First-principles data

Crystal, Space group, Case, Functional, Remark, Result
FeTaO4, P21/c, -, DFT-r2SCAN, not the ground state, formation energy -2.48 eV per atom
ordered Sn₀.₅Ge₀.₅Se, -, 2D sheet, DFT-PBEsol, -, electron affinity 4.04 eV